Simulation summary

Cu<sub>2</sub>Zn (I4/mmm), using the MgCu<sub>2</sub> cell parameters / GGA-PBEsol / electronic density of states near the Fermi level (within about 0.2 eV): 0.311 states/eV per atom
NbTiSr<sub>2</sub>O<sub>6</sub> (P4/mmm), uniaxial strain ∥ [100]: +1.5%, transverse dimensions constant / GGA-PBE / electronic density of states near the Fermi level (within about 0.2 eV): 0.210 states/eV per atom / E<sub>strain</sub>: 2.601 meV atom⁻¹ / uniaxial stress (+ tensile, − compressive): 4.594 GPa
manganese (Im-3m) / LDA / electronic density of states near the Fermi level (within about 0.2 eV): 2.050 states/eV per atom / average Fermi velocity: 3.213 10⁵ m/s / spin polarization near E<sub>F</sub>: 13.43 % / highest spin moment of any atom: 0.289 μB; vs measured: Mn (α-Mn, I-43m): ordered moment 1.9 μB (for Mn, first of four inequivalent moments)
HgSn<sub>2</sub>SeTe<sub>2</sub> (P3m1) / GGA-PBEsol / electronic density of states near the Fermi level (within about 0.2 eV): 0.426 states/eV per atom
Sn<sub>2</sub>CuAuNi<sub>4</sub> (R-3m), -3.6% (10-10) biaxial strain, out-of-plane dimension fixed / BLYP / electronic density of states near the Fermi level (within about 0.2 eV): 0.533 states/eV per atom / E<sub>strain</sub>: 34.18 meV atom⁻¹ / mean in-plane stress σ<sub>∥</sub> (positive = tensile): -11.32 GPa
L10 FeNi (P4/mmm), relaxed from P4/mmm / GGA-PBE / electronic density of states near the Fermi level (within about 0.2 eV): 0.636 states/eV per atom / average Fermi velocity: 4.658 10⁵ m/s / spin polarization near E<sub>F</sub>: -45.50 % / highest spin moment of any atom: 2.631 μB / E − E(CuPt-type): -68.03 meV atom⁻¹; vs measured: Fe0.5Ni0.5 (alloy, Fm-3m): ordered moment 2.54 μB (single crystal, for Fe, 300 K, disordered, neutron scattering)
CdSnS<sub>2</sub> (P4/mmm) / rVV10 / electronic density of states near the Fermi level (within about 0.2 eV): 0.180 states/eV per atom / G<sub>H</sub>: 28.99 GPa / aggregate Young's modulus Y (VRH): 75.10 GPa / elastic modulus C<sub>11</sub>: 98.09 GPa / elastic modulus C<sub>12</sub>: 54.65 GPa / elastic modulus C<sub>13</sub>: 30.86 GPa
TaSi<sub>4</sub>CGe<sub>4</sub> (R3m) / GGA-PBE / electronic density of states near the Fermi level (within about 0.2 eV): 0.358 states/eV per atom
rutile niobium dioxide, at a pressure of 6 GPa / r²SCAN / electronic density of states near the Fermi level (within about 0.2 eV): 0.431 states/eV per atom
SnNiCuAu (Pmn2<sub>1</sub>), -0.5% uniaxial deformation along [001] / LDA / electronic density of states near the Fermi level (within about 0.2 eV): 0.464 states/eV per atom
InPtRuSb (Cm), under biaxial strain of +1.2% in the (001) plane / GGA-PBE / electronic density of states near the Fermi level (within about 0.2 eV): 0.488 states/eV per atom / E<sub>strain</sub>: 3.889 meV atom⁻¹ / mean in-plane stress σ<sub>∥</sub> (positive = tensile): 2.581 GPa
Pt<sub>3</sub>TeSe<sub>5</sub> (P31m), +3% uniaxial deformation along [11-20] / r2SCAN+rVV10 / electronic density of states near the Fermi level (within about 0.2 eV): 0.246 states/eV per atom